Calculated properties

Compound  System  Functional  Remark  Standard Gibbs free energy change at 25 °C [kJ/mol]
aqueous conversion of [In(CH2N5)(CH3N5)(OH)(H2O)3]⁺ (octahedral, singlet, ligand bound by 2 ring N, protonated at ring N) to [In(CH3N5)2(OH)2(H2O)2]⁺ (octahedral, singlet, ligand bound by 2 ring N, protonated at ring N ×2)  balanced by liquid water; ligand, in any protonation state: 5-aminotetrazolate  ωB97M-V/SMD//B3LYP-D4 with 12 explicit outer waters and a learned potential's vibrations  not checked against measurements; unsure by about 10 kJ/mol  8.0
aqueous conversion of [Ag(SO4)(H2O)3]⁻ (distorted tetrahedral, singlet, ligand bound by 1 sulfuryl O) to [Ag(SO4)(H2O)]⁻ (linear, singlet, ligand bound by 1 sulfuryl O)  balanced by liquid water; ligand, in any protonation state: sulfate  ωB97M-V/SMD//B3LYP-D4 with no outer waters  not checked against measurements; a structure keeps a stray imaginary mode  -0.5
aqueous conversion of [Hg(OH)2(H2O)] (T-shaped, singlet) to [Hg(OH)2] (linear, singlet)  mass-balanced with liquid-phase water  ωB97M-V/SMD//B3LYP-D4 with no outer waters  not checked against measurements  -8.5
aqueous conversion of [TiO(C4H2O4)(H2O)3] (distorted octahedral, singlet, ligand bound by 2 carboxyl O) to [TiO(C4H2O4)(H2O)2] (square pyramidal, singlet, ligand bound by 2 carboxyl O)  balanced by liquid water; ligand, in any protonation state: maleate  LC-ωPBE-D3(BJ)/SMD//B3LYP-D4 with no outer waters  not checked against measurements  4.2
aqueous conversion of [Cu(C6H5N3)(H2O)2]⁺ (distorted T-shaped, singlet, ligand bound by 1 ring N, protonated at ring N) to [Cu(C6H5N3)(H2O)3]⁺ (tetrahedral, singlet, ligand bound by 1 ring N, protonated at ring N)  balanced by liquid water; ligand, in any protonation state: benzotriazole  r2SCAN-D4/SMD//B3LYP-D4 with no outer waters  not checked against measurements  3.8
aqueous conversion of [FeCl2(OH)(H2O)2] (distorted trigonal bipyramidal, sextet) to [FeCl2(OH)(H2O)3] (octahedral, sextet)  mass-balanced with liquid-phase water  PBE0-D3(BJ)/SMD//B3LYP-D4 with no outer waters  not checked against measurements  9.5
aqueous conversion of [Ga(SO3)(H2O)5]⁺ (octahedral, singlet, ligand bound by 1 O) to [Ga(SO3)(H2O)4]⁺ (octahedral, singlet, ligand bound by 2 O)  balanced by liquid water; ligand, in any protonation state: sulfite  r2SCAN-D4/SMD//B3LYP-D4 with no outer waters  not checked against measurements  12.7
aqueous conversion of [Bi(C2H5O7P2)(OH)(H2O)4]⁻ (distorted pentagonal bipyramidal, singlet, ligand bound by 2 phosphoryl O, protonated at alcohol O and phosphoryl O) to [Bi(C2H5O7P2)(OH)(H2O)2]⁻ (octahedral, singlet, ligand bound by 1 alcohol OH and 2 phosphoryl O, protonated at coordinated alcohol O and phosphoryl O)  balanced by liquid water; ligand, in any protonation state: 1-hydroxyethane-1,1-diphosphonate  LC-ωPBE-D3(BJ)/SMD//B3LYP-D4 with no outer waters  not checked against measurements  -3.5
the aqueous conversion of [Hg(NH2OH)(H2O)5]²⁺ (distorted octahedral, singlet, ligand bound by 1 amine N, protonated at O on N) to [Hg(NH2OH)(H2O)4]²⁺ (trigonal bipyramidal, singlet, ligand bound by 1 amine N, protonated at O on N)  balanced by liquid water; ligand, in any protonation state: hydroxylamine  r2SCAN-D4/SMD//B3LYP-D4 with no outer waters  not checked against measurements  10.5
the aqueous conversion of [Zn(C2HO4)(H2O)4]⁺ (octahedral, singlet, ligand bound by 2 carboxyl O, protonated at carboxyl O) to [Zn(C2HO4)(H2O)3]⁺ (trigonal bipyramidal, singlet, ligand bound by 2 carboxyl O, protonated at carboxyl O)  balanced by liquid water; ligand, in any protonation state: oxalate  PBE0-D3(BJ)/SMD//B3LYP-D4 with no outer waters  not checked against measurements  7.7
aqueous conversion of [Sb(C3H2O4)(OH)2(H2O)]⁻ (seesaw, singlet, ligand bound by 1 carboxyl O) to [Sb(C3H2O4)(OH)2]⁻ (seesaw, singlet, ligand bound by 2 carboxyl O)  balanced by liquid water; ligand, in any protonation state: malonate  LC-ωPBE-D3(BJ)/SMD//B3LYP-D4 with no outer waters  not checked against measurements  -14.2
aqueous conversion of [Ga(H2PO4)(OH)(H2O)4]⁺ (octahedral, singlet, ligand bound by 1 phosphoryl O, protonated at phosphoryl O ×2) to [Ga(H2PO4)(OH)(H2O)3]⁺ (trigonal bipyramidal, singlet, ligand bound by 1 phosphoryl O, protonated at phosphoryl O ×2)  balanced by liquid water; ligand, in any protonation state: phosphate  PBE0-D3(BJ)/SMD//B3LYP-D4 with no outer waters  not checked against measurements  16.7
aqueous conversion of [Ga(C4H2O4)(H2O)4]⁺ (octahedral, singlet, ligand bound by 2 carboxyl O) to [Ga(C4H2O4)(H2O)5]⁺ (octahedral, singlet, ligand bound by 1 carboxyl O)  balanced by liquid water; ligand, in any protonation state: maleate  r2SCAN-D4/SMD//B3LYP-D4 with no outer waters  not checked against measurements  -3.0
aqueous conversion of [Sb(NH2OH)(OH)3] (seesaw, singlet, ligand bound by 1 amine N, protonated at O on N) to [Sb(NH2O)(OH)2] (trigonal pyramidal, singlet, ligand bound by 1 O on N)  balanced by liquid water; ligand, in any protonation state: hydroxylamine  r2SCAN-D4/SMD//B3LYP-D4 with no outer waters  not checked against measurements  3.7
aqueous conversion of [FeCl3(H2O)3] (distorted octahedral, sextet) to [FeCl3(H2O)2] (trigonal bipyramidal, sextet)  mass-balanced with liquid-phase water  ωB97M-V/SMD//B3LYP-D4 with no outer waters  not checked against measurements  9.8
aqueous conversion of [Ce(OH)2(H2O)5]⁺ (distorted capped trigonal prismatic, doublet) to [Ce(OH)2(H2O)3]⁺ (square pyramidal, doublet)  mass-balanced with liquid-phase water  PBE0-D3(BJ)/SMD//B3LYP-D4 with no outer waters  not checked against measurements  -6.5
aqueous conversion of [AlF5(H2O)]²⁻ (octahedral, singlet) to [AlF5]²⁻ (trigonal bipyramidal, singlet)  mass-balanced with liquid-phase water  LC-ωPBE-D3(BJ)/SMD//B3LYP-D4 with no outer waters  not checked against measurements  -21.7
the aqueous conversion of [In(C4H4O6)(OH)(H2O)2] (distorted octahedral, singlet, ligand bound by 1 alcohol OH and 2 carboxyl O, protonated at alcohol O and coordinated alcohol O) to [In(C4H4O6)(OH)(H2O)4] (octahedral, singlet, ligand bound by 1 carboxyl O, protonated at alcohol O ×2)  balanced by liquid water; ligand, in any protonation state: L-tartrate  ωB97M-V/SMD//B3LYP-D4 with no outer waters  not checked against measurements  7.0
aqueous conversion of [HfF(H2O)7]³⁺ (dodecahedral, singlet) to [HfF(H2O)8]³⁺ (tricapped trigonal prismatic, singlet)  mass-balanced with liquid-phase water  PBE0-D3(BJ)/SMD//B3LYP-D4 with no outer waters  not checked against measurements  30.1
aqueous conversion of [Ag(C2H7NO)(H2O)]⁺ (distorted T-shaped, singlet, ligand bound by 1 alcohol OH and 1 amine N, protonated at coordinated alcohol O) to [Ag(C2H7NO)(H2O)2]⁺ (T-shaped, singlet, ligand bound by 1 amine N, protonated at alcohol O)  balanced by liquid water; ligand, in any protonation state: ethanolamine  ωB97M-V/SMD//B3LYP-D4 with no outer waters  not checked against measurements  9.5
aqueous conversion of [CeF(H2O)7]³⁺ (square antiprismatic, singlet) to [CeF(H2O)6]³⁺ (pentagonal bipyramidal, singlet)  mass-balanced with liquid-phase water  ωB97M-V/SMD//B3LYP-D4 with no outer waters  not checked against measurements  14.9
aqueous conversion of [Cu(HS)(H2O)4]⁺ (square pyramidal, doublet) to [Cu(HS)(H2O)3]⁺ (square planar, doublet)  balanced by liquid water; ligand, in any protonation state: sulfide  LC-ωPBE-D3(BJ)/SMD//B3LYP-D4 with no outer waters  not checked against measurements  4.5
aqueous conversion of [Hg(NH3)(OH)(H2O)2]⁺ (seesaw, singlet) to [Hg(NH3)(OH)(H2O)]⁺ (T-shaped, singlet)  mass-balanced with liquid-phase water  ωB97M-V/SMD//B3LYP-D4 with 12 explicit outer waters and a learned potential's vibrations  not checked against measurements; unsure by about 10 kJ/mol  1.0
aqueous conversion of [MoO2(C2O4)(H2O)2] (distorted octahedral, singlet, ligand bound by 2 carboxyl O) to [MoO2(C2HO4)(OH)(H2O)2] (octahedral, singlet, ligand bound by 1 carboxyl O, protonated at carboxyl O)  balanced by liquid water; ligand, in any protonation state: oxalate  LC-ωPBE-D3(BJ)/SMD//B3LYP-D4 with no outer waters  not checked against measurements  14.7
the aqueous conversion of [Ca(OH)2(H2O)6] (distorted dodecahedral, singlet) to [Ca(OH)2(H2O)5] (capped trigonal prismatic, singlet)  balanced by liquid water  PBE0-D3(BJ)/SMD//B3LYP-D4 with no outer waters  not checked against measurements  1.6
aqueous conversion of [Fe(C2H7NO)(H2O)4]²⁺ (octahedral, quintet, ligand bound by 1 alcohol OH and 1 amine N, protonated at coordinated alcohol O) to [Fe(C2H7NO)(H2O)5]²⁺ (octahedral, quintet, ligand bound by 1 alcohol OH, protonated at coordinated alcohol O)  balanced by liquid water; ligand, in any protonation state: ethanolamine  PBE0-D3(BJ)/SMD//B3LYP-D4 with no outer waters  not checked against measurements  20.6
the aqueous conversion of [Cd(SO4)(H2O)5] (octahedral, singlet, ligand bound by 1 sulfuryl O) to [Cd(SO4)(H2O)4] (trigonal bipyramidal, singlet, ligand bound by 1 sulfuryl O)  balanced by liquid water; ligand, in any protonation state: sulfate  LC-ωPBE-D3(BJ)/SMD//B3LYP-D4 with no outer waters  not checked against measurements  10.1
aqueous conversion of [Hf(C2H3O2)(OH)5]²⁻ (pentagonal bipyramidal, singlet, ligand bound by 2 carboxyl O) to [Hf(C2H3O2)(OH)5]²⁻ (octahedral, singlet, ligand bound by 1 carboxyl O)  ligand, in any protonation state: acetate  ωB97M-V/SMD//B3LYP-D4 with 12 explicit outer waters and a learned potential's vibrations  not checked against measurements; unsure by about 10 kJ/mol  34.0
the aqueous conversion of [Mn(C2H6O7P2)(H2O)4] (octahedral, sextet, ligand bound by 2 phosphoryl O, protonated at alcohol O and phosphoryl O ×2) to [Mn(C2H6O7P2)(H2O)3] (trigonal bipyramidal, sextet, ligand bound by 2 phosphoryl O, protonated at alcohol O and phosphoryl O ×2)  balanced by liquid water; ligand, in any protonation state: 1-hydroxyethane-1,1-diphosphonate  PBE0-D3(BJ)/SMD//B3LYP-D4 with no outer waters  not checked against measurements  9.7
aqueous conversion of [MoO2(H3SiO4)2(H2O)2] (distorted octahedral, singlet, ligand bound by 2 O, protonated at O ×6) to [MoO2(H3SiO4)2(H2O)] (trigonal bipyramidal, singlet, ligand bound by 2 O, protonated at O ×6)  balanced by liquid water; ligand, in any protonation state: silicate  r2SCAN-D4/SMD//B3LYP-D4 with no outer waters  not checked against measurements  2.9
the aqueous conversion of [Mo(OH)3(H2O)3]⁺ (distorted octahedral, triplet) to [MoO(OH)(H2O)4]⁺ (octahedral, singlet)  balanced by liquid water  ωB97M-V/SMD//B3LYP-D4 with no outer waters  not checked against measurements  3.2
the aqueous conversion of [SnCl(H2O)5]³⁺ (octahedral, singlet) to [SnCl(H2O)6]³⁺ (pentagonal bipyramidal, singlet)  balanced by liquid water  ωB97M-V/SMD//B3LYP-D4 with 12 explicit outer waters and a learned potential's vibrations  not checked against measurements; unsure by about 10 kJ/mol  12.0